Simulation summary

Q: What does r2SCAN+U give for Li3Cu4CrO8 (C2/m)?
A: The product of resistivity and electron mean free path along the least favourable axis is 105 ×10⁻¹⁶ Ω m² and the transport spin polarization Pt is 100 %.

Q: What does DFT (r2SCAN) give for Ge2Hf6Pd (P-62m)?
A: The calculated band gap including spin-orbit coupling is 0.00 eV.

Task: estimate the r2SCAN+rVV10 result for BaBiCa (P4/nmm).
Answer: minimum calcium–bismuth bond distance d_min 3.37 Å and minimum barium–bismuth bond distance d_min 3.68 Å

Task: estimate the DFT (r2SCAN) result for Al3C3Cr2Ti4 (C2/c).
Answer: mean Bader charge on titanium atoms 1.43 e, mean Bader charge on chromium atoms 0.66 e, mean Bader charge on aluminum atoms -0.51 e and mean Bader charge on carbon atoms -1.84 e

Task: estimate the DFT (r2SCAN) result for V4GeC2S (P-6m2).
Answer: ħω_p (intraband, unscreened) 4.01 eV, smallest principal Drude plasma energy ħω_p 3.45 eV, lowest bulk plasmon energy 22.38 eV, plasmonic figure of merit −ε′/ε″ at 633 nm 0.31, solar-weighted absorptance of an optically thick sample 40 % and light transmittance τv of a 10 nm layer 32 %

Q: What does r2SCAN+rVV10 give for C8H10N2 (P21/c)?
A: The n-type DOS effective mass is 4.4 m₀, the effective density of states at the conduction band edge at 300 K is 2.3e+20 per cm³, the CB1–CB2 separation is 0.00 eV, the mh is 1.8 m₀, the density of states effective mass of holes is 2.0 m₀ and the effective density of states at the valence band edge at 300 K is 7e+19 per cm³.

Task: estimate the r2SCAN+rVV10 result for C15H13BrO4 (P-1).
Answer: energy separation between the two highest valence bands 0.00 eV

Q: What does DFT (r2SCAN) give for the Mössbauer hyperfine parameters of 237Np in Br6MnNaNp (P-31c)?
A: The Np isomer shift relative to NpAl2 is 28 mm/s.

Q: What does DFT (r2SCAN) give for Ge2In2La5 (Cmce)?
A: The maximum spin moment within an atomic sphere is 0.11 Bohr magnetons.

Q: What does DFT (r2SCAN) give for CaSn6Y (P4/mmm)?
A: The minimum calcium–tin bond distance d_min is 3.32 Å, the nearest-neighbour Sn–Sn distance is 3.32 Å and the minimum yttrium–tin bond distance d_min is 3.32 Å.

Task: estimate the r2SCAN+rVV10 result for K2Se6Sr2U (C2/m).
Answer: mean Bader charge on potassium atoms 0.81 e, mean Bader charge on strontium atoms 1.50 e, mean Bader charge on uranium atoms 2.03 e and mean Bader charge on selenium atoms -1.11 e

Task: estimate the r2SCAN+rVV10 result for Hg3I2S2 (Imma).
Answer: bulk-to-shear modulus ratio 3.07, longitudinal wave velocity 2.16 km/s, shear wave velocity 1.03 km/s, Debye velocity 1.16 km/s, Debye temperature θD 110 K and minimum lattice contribution to the thermal conductivity 0.24 W/m-K

Task: estimate the DFT (r2SCAN) result for the Mössbauer hyperfine parameters of 193Ir in IrRuSi2Sr2 (P-4m2).
Answer: Ir isomer shift relative to Ir metal 0.13 mm/s

Task: estimate the DFT (r2SCAN) result for RaY2Si2S8 (Cc).
Answer: Vzz at the Ra nucleus 12.2 ×10²¹ V/m² and quadrupole asymmetry parameter for radium 0.33

Task: estimate the r2SCAN+rVV10 result for AcNp2Rb3Te6 (C2/m).
Answer: minimum neptunium–tellurium bond distance d_min 3.19 Å, minimum actinium–tellurium bond distance d_min 3.32 Å and minimum rubidium–tellurium bond distance d_min 3.59 Å

Task: estimate the DFT (r2SCAN) result for GaHfZr2 (P4/mmm).
Answer: absolute value of the nuclear quadrupole coupling constant of zirconium 6.63 MHz, highest zero-field quadrupole resonance frequency of the Zr nuclei 1.97 MHz, Vzz at the Ga nucleus -0.59 ×10²¹ V/m², quadrupole asymmetry parameter for gallium 0.00, absolute value of the nuclear quadrupole coupling constant of gallium 2.45 MHz and highest zero-field quadrupole resonance frequency of the Ga nuclei 1.23 MHz

Q: What does r2SCAN+rVV10 give for RbCeTe4 (P4/nbm)?
A: The mean Rb Bader volume is 29.9 Å³, the mean Ce Bader volume is 22.1 Å³ and the mean Te Bader volume is 41.9 Å³.

Task: estimate the DFT (r2SCAN) result for TaRu2P (Pnma).
Answer: volume per atom 14.0 Å³ per atom

Task: estimate the DFT (r2SCAN) result for manganese metal (R3c).
Answer: mean Mn Bader volume 14.3 Å³

Q: What does DFT (r2SCAN) give for PdAu2 (C2/m)?
A: The elastic shear modulus is 29.4 GPa, the modulus of elasticity in tension is 83.3 GPa, the Poisson ratio is 0.42, the ρ_calc is 16.7 g/cm3, the bulk modulus is 163 GPa and the universal elastic anisotropy index is 3.4.

Task: estimate the DFT (r2SCAN) result for Al2La2Y (Immm).
Answer: B0 49 GPa

Task: estimate the r2SCAN+rVV10 result for Mg2PaRb3Se6 (C2/m).
Answer: energy above hull (E_hull) 5 meV per atom, cohesive energy per atom 3.98 eV/atom, ρ_calc 4.93 g/cm3 and formation energy with SOC -1.552 eV/atom

Q: What does DFT (r2SCAN) give for Au3BiCa (Cmcm)?
A: The 5d orbital population per Au atom (occupied states) is 9.8, the Au 5d-band center vs. EF (occupied states) is -4.44 eV, the 6s orbital population per Bi atom (occupied states) is 1.9, the Bi 6s-band center vs. EF (occupied states) is -11.04 eV, the 6p orbital population per Bi atom (occupied states) is 3.3 and the Bi 6p-band center vs. EF (occupied states) is -3.43 eV.

Task: estimate the r2SCAN+U result for Na2Co(HPO3)2 (P212121).
Answer: 3d orbital population per Co atom (occupied states) 7.2, barycentre of the filled part of the Co 3d band referenced to the valence band edge Ev -2.19 eV, 1s orbital population per H atom (occupied states) 1.1, barycentre of the filled part of the H 1s band referenced to the valence band edge Ev -4.53 eV, 3p orbital population per P atom (occupied states) 1.5 and barycentre of the filled part of the P 3p band referenced to the valence band edge Ev -5.80 eV